## NbSeOF7 (Pnma)
HSE06 results
calculated lowest direct bandgap: 6.36 eV
calculated band gap including spin-orbit coupling: 6.34 eV

## Ag4SnSe5 (P1)
HSE06 results
calculated lowest direct bandgap: 1.52 eV
calculated band gap including spin-orbit coupling: 1.29 eV

## MgCdZn2O4 (Pmn21)
HSE06 results
calculated lowest direct bandgap: 2.64 eV
calculated band gap including spin-orbit coupling: 2.64 eV
ρ_calc: 5.35 g/cm^3
E_hull (compound itself excluded from the hull): 31 meV/atom

## Mg6Bi2PN (Fm-3m)
HSE06 results
calculated lowest direct bandgap: 0.97 eV
calculated band gap including spin-orbit coupling: 0.55 eV